Task: estimate the harmonic transition-state theory on r2SCAN+rVV10//rev-vdW-DF2 result for the reaction Hf(NH3)I* → Hf(NH2)(HI)* on Hf/N-terminated HfN(100) (remark: the same calculation in rev-vdW-DF2 missed its lab check on barriers; probably too high; only an estimate, as no saddle converged; a reactant or product has no intact minimum).
Answer: decadic logarithm of the forward rate coefficient in s⁻¹ at 200 °C 4.0, decadic logarithm of the forward rate coefficient in s⁻¹ at 300 °C 5.5 and decadic logarithm of the forward rate coefficient in s⁻¹ at 400 °C 6.6

Q: What does PBEsol ΔSCF on r2SCAN+rVV10 geometries give for an O atom (in GeH3O3; bonded to O and Ge) of the adsorbed product of the step O-GeH3* + O3 → O-GeH2(OOOH)* (earlier: Ge2H6 binds at O-H and loses GeH3 as GeH4; GeH3 = germyl) on α-cristobalite SiO2(101) with 4.9 single silanols per nm² (coverage 0.61 per nm²) (remark: its lab check passed, but had no case like this; the product may have lower forms)?
A: The O 1s binding energy (referenced to the vacuum level of the adsorbate-free surface, calibrated to one measured line) is 538.71 eV and the O 1s core-level shift with respect to the substrate line is 0.77 eV.

Task: estimate the optB86b-vdW on r2SCAN geometries result for scandium substituting for titanium (Sc_Ti) in Si2 Ti1 (#70) (remark: not checked against measurements).
Answer: Sc impurity formation energy, referenced to bulk Sc and bulk Ti 0.71 eV

Task: estimate the B3LYP-D4/C-PCM result for the first intermediate in the aqueous cleavage of the Si-Si bond of SiH2(NH2)-SiH3 (a cluster model of silicon-rich nitride) by F⁻ (3 further explicit waters, etchant at 1 mol/L, associative path; at this point: adduct).
Answer: Si–Si distance to the leaving group 2.353 Å, d(Si–F) of the new bond 1.957 Å and ∠(new ligand–central atom–leaving group) 89 degrees

Q: What does optB88-vdW//rev-vdW-DF2 give for CH₃CH₂I* → CH₂CH₂I* + H* on Mo(110) already carrying 4.5 × 10¹⁴ N(CH₃)₂/cm² (1.12 nm² cell) (remark: the same calculation in rev-vdW-DF2 missed its lab check on clean surfaces' barriers; the layer rearranges into a higher form than its reference, and a lower one may exist; a lower path, on which other bonds change too, may exist; a reactant or product has no intact minimum)?
A: The energy of the activated complex relative to the reactant in the gas phase is 0.34 eV.

Task: estimate the LDA on r2SCAN+rVV10 geometries result for free-standing wz-ZnO(10-10) (bulk space group P6_3mc, thickness of 6 cation layers) (2×1 cell, bare, doped with 1 In for Zn and 1 N for O per 34 Å² cell, dopants in the middle layers) (remark: not checked against measurements).
Answer: solution energy (taking up bixbyite In2O3 and NH3 and giving off wurtzite ZnO and H2O) 1.996 eV per In and absolute difference in vacuum-level step between the doped and undoped films 0.01 eV

Q: What does r2SCAN ΔSCF give for a Ga atom (neighbours O at 1.86, 1.86, 1.88 and 2.04 Å; H at 1.77 Å; nearest metal Ga at 2.79 Å; 1.77 Å from the defect) at an O vacancy holding two H (charge +2; as one H on metal and a hydroxyl; the missing O was bonded to 2 Ga and 1 Zn; nearest metals Ga at 1.7 Å, Ga at 1.9 Å, Zn at 2.3 Å, Zn at 2.7 Å and Ga at 3.4 Å) in amorphous Ga-Zn oxide (Ga:Zn = 1:1) (remark: not checked against measurements; a learned potential made the glass; without the cell's charged background, about 0.2 eV higher per unit of positive charge)?
A: The gallium 2p core-level binding energy minus its mean value in the film without defects is 0.39 eV.

Q: What does ωB97M-V/SMD//B3LYP-D4 with no outer waters give for the binding of I⁻ to [ZnI(H₂O)₅]⁺ in water to give [ZnI₂(H₂O)₂] and 3 H₂O (remark: this method missed its lab check; the method's mean absolute error on like measurements is 9.3 log units)?
A: The lg K for complex formation at 25 °C is 6.4 and the standard Gibbs energy of reaction (ΔrG°) at 25 °C is -36.5 kJ/mol.

Q: What does G0W0@ωB97X-D3(BJ)//ωB97X-D3(BJ) give for gaseous LaCl3 (name: lanthanum trichloride) (remark: not checked against measurements)?
A: The binding energy of occupied level 1, counted from the highest, with levels of like energy grouped is 11.4 eV, the binding energy of occupied level 2, counted from the highest, with levels of like energy grouped is 11.8 eV, the binding energy of occupied level 3, counted from the highest, with levels of like energy grouped is 12.3 eV, the binding energy of occupied level 4, counted from the highest, with levels of like energy grouped is 23.3 eV, the binding energy of occupied level 5, counted from the highest, with levels of like energy grouped is 23.9 eV and the binding energy of occupied level 6, counted from the highest, with levels of like energy grouped is 27.6 eV.

Q: What does DFT (PBEsol) give for the band of the symmetric Si-Cl stretch of Cl bonded to Si (mixed with the motion of the slab's own bonds; skeletal bend at Al bonded to six O; one mode per cell) at the reacting site after the step O-H* + Si(nPr)Cl3 → O-Si(nPr)Cl2* + HCl on OH-terminated α-Al₂O₃(0001) with 15.3 bridging OH nm⁻² (1.4 nm² cell) (remark: the product may have lower forms)?
A: The average bond length for the stretching mode is 2.111 Å.

Task: estimate the HSE06 hybrid DFT result for the silicon-silicon pair (Si_Hf–Si_Hf) in m-HfO₂ (charge -1, spin 1/2, about C1 symmetry, nucleus: O with 1 Si at 1.70 Å and 2 Hf at 2.11 to 2.15 Å, 1.7 Å from the atom with the most spin) (remark: this charge is never the stable one).
Answer: p-projected spin magnetization within the atom's PAW sphere 0.036 electrons

Task: estimate the ωB97X-D3(BJ) result for the reactant complex of the gas-phase protolysis ScCp2Cl + HCOOH → Sc(HCOO)Cp2 + HCl (singlet).
Answer: H-Cl internuclear distance for the bond formed in going from reactants to products 1.94 Å and Mayer bond order of the new H–Cl bond made by the reaction 0.21

Task: estimate the r2SCAN+rVV10 result for Ru/Pt(111) (single Ru adatom, 0.25 ML Cl) (remark: this method missed its lab check on metal adatoms; the adatom is metastable, as it's lower once it enters or rearranges the surface; functionals disagree on its spin; the slab's magnetism may be an artefact; the clean slab's structure differs between functionals; the added element's arrangement is assumed).
Answer: E_ads (vs. isolated atom, negative = bound) -6.112 eV

Task: estimate the DD-PBE0 on HSE06 geometries result for Ge on Al's site next to Li on Al's site in wurtzite AlN (P63mc) (charge 0, spin 1/2, about Cs symmetry).
Answer: total spin-up minus spin-down population of the Al atoms 0.00 electrons, total spin-up minus spin-down population of the Ge atoms 0.00 electrons, total spin-up minus spin-down population of the Li atoms 0.02 electrons and total spin-up minus spin-down population of the N atoms 0.97 electrons

Q: What does r2SCAN+rVV10 give for the reaction Si-O + NH3 → Si-NH2 + H-O of one molecule with one Si-O bond in amorphous phase of CaMgSi₂O₆ (at one 1.68 Å bond picked as typical, with the attacked Si bonded to 4 O, and the leaving O to 2 Si and 1 Ca at angles of 89° and 124° to the bond) (remark: not checked against measurements; a learned potential made the glass; other bonds change too; the search is unsure in glasses with a metal; includes a lasting rearrangement of the glass)?
A: The energy of the molecular precursor state relative to the gas-phase molecule plus the empty glass is 1.41 eV.

Task: estimate the r2SCAN with semicore states result for an O atom (bonded to 2 In and 2 Ga at 1.86 to 2.18 Å) in a-InGaZnO (In:Ga:Zn = 3:2:1) (defect-free, quenched sample 5) (remark: such values missed their lab check; a learned potential made the glass).
Answer: ¹⁷O quadrupolar coupling constant C_Q -1.96 MHz

Q: What does binary-encounter-Bethe (BEB) theory on G0W0 levels//ωB97X-D3(BJ) give for gaseous SnMe3(NSi2H6) (name: (disilylamido)trimethyltin) (remark: this method missed its lab check)?
A: The peak total electron-impact ionisation cross-section is 24.7 Å².

Q: What does r2SCAN+rVV10 give for the reaction O-GaEt2* + O3 → O-GaEt(CH2CH2-OOOH)* (oxidant's insertion; following O-H* + GaEt3 → O-GaEt2* + C2H6; the grafted Ga is bonded to one O and one OH of the surface) on hydroxylated β-Ga2O3(010), with 5.8 terminal OH and 5.8 bridging OH per nm² (1.37 nm² cell)?
A: The d_C-O (new bond, final state) is 1.44 Å and the d_H-O (new bond, final state) is 0.98 Å.

Task: estimate the PBEsol ΔSCF on r2SCAN+rVV10 geometries result for an O atom (bonded to Mo, and to La of the surface) of intact adsorbed MoO2Cl2 on hydroxyl-covered hexagonal La₂O₃(0001) bearing 10.0 OH groups per square nanometer (coverage 0.83 per nm²) (remark: not checked against measurements; one of several forms of this termination; the surface is metastable, as it has a lower form; partly dissociated, with a bond stretched by over 18%; a bond of the surface opens; a little less sure, as it converged slowly).
Answer: O 1s binding energy minus that of O bonded to Mo in gaseous MoO₂Cl₂ -4.20 eV

Q: What does ωB97M-V/SMD//B3LYP-D4 give for the reaction Si(OH)₃-OH + H2O (Si–O cleavage, aq) (2 further explicit waters, in pure water, associative path) (remark: this method missed its lab check)?
A: The ΔG(separated reactants → reactant complex) at 25 °C is 14.3 kJ/mol, the Gibbs free energy of the intermediate (adduct) relative to the separated reactants at 25 °C is 97.9 kJ/mol and the product-complex free energy at 25 °C, referenced to the free reactants is 11.8 kJ/mol.

Task: estimate the binary-encounter-Bethe (BEB) theory on G0W0 levels//ωB97X-D3(BJ) result for gaseous Zr(OH)2 (name: dihydroxozirconium) (remark: not checked against measurements; a ground state's spin is unsure).
Answer: peak total electron-impact ionisation cross-section 10.3 Å² and energy of the electron-impact ionisation cross-section maximum 72 eV

Task: estimate the r2SCAN meta-GGA result for substitutional Cl on the O site in amorphous In-Zn-O (In:Zn = 1:3) (mean over sites) (remark: a learned potential made the glass; not checked against measurements; some sites trap no further electrons; some of its traps are shallow in r2SCAN, and may ionise in a larger cell).
Answer: (+/−) defect level below the bottom of the conduction band -1.48 eV

Task: estimate the HSE06 on r2SCAN geometries result for an In atom (bonded to 5 O; to 6 O without the defect; 2.66 Å from the defect) at an O vacancy holding two H (charge +2; as one H on metal and a hydroxyl; the missing O was bonded to 1 In, 2 Ga and 1 Zn; nearest metals Ga at 1.7 Å, Zn at 2.0 Å, In at 2.2 Å, Ga at 2.9 Å and In at 3.8 Å) in a-InGaZnO (In:Ga:Zn = 2:1:1) (remark: such values missed their lab check, which had only other elements; a learned potential made the glass).
Answer: ¹¹⁵In C_Q -217 MHz

Q: What does CCSD(T)//ωB97X-D3(BJ) give for the gas-phase ion-pair formation e⁻ + AsH(NEtMe)2 → AsH(NEtMe)⁻ + NEtMe⁺ (rearranged) + e⁻ (remark: not checked against measurements)?
A: The thermodynamic threshold (T = 0 K) is 6.60 eV.